Calculated properties

[ωB97X-D3(BJ)] gaseous Mo(SiH2Cl)Cl4: dipole moment = 2.89 D
[harmonic transition-state theory on rev-vdW-DF2] the reaction Mo(acac)3* + H* → Mo(acac)2* + Hacac* on Mo(110), Hacac: acetylacetone (enol), acac: acetylacetonate (remark: this method missed its lab check on barriers; the saddle is only one stage's, and another may be higher; a much lower path may exist; DFT didn't follow the whole path): log10 of the forward rate constant in site⁻¹ s⁻¹ at 200 °C and unit coverages = -9.1, log10 of the forward rate constant in site⁻¹ s⁻¹ at 300 °C and unit coverages = -4.9, log10 of the forward rate constant in site⁻¹ s⁻¹ at 400 °C and unit coverages = -2.0, log10(k_rev/s⁻¹) at 300 °C, per site at unit coverages = -3.1